Calculated properties

## thermal ALD of CoSi2 on Co/Si-terminated CoSi2(110) from Co(EtCp)2, then SiH4, then H2, doses: 10 Pa for 2 s then 100 Pa for 10 s then 100 Pa for 10 s, with 5 s purges
a mean-field microkinetic model on optB88-vdW//rev-vdW-DF2 (worse than guessing on published processes) results
remark: this model missed its lab check; growth from the precursor alone may be false; the model has no sink for the precursor's carbon, so any that stays limits growth; no growth of CoSi2, with solid SiC favoured; that may be false, as this functional puts deposition too far uphill
net GPC (Co, 200 °C): 0.011 atoms/nm²
net GPC (Si, 200 °C): 0.021 atoms/nm²
net GPC (Co, 300 °C): 0.021 atoms/nm²
net GPC (Si, 300 °C): 0.042 atoms/nm²
net GPC (Co, 400 °C): 0.034 atoms/nm²
net GPC (Si, 400 °C): 0.067 atoms/nm²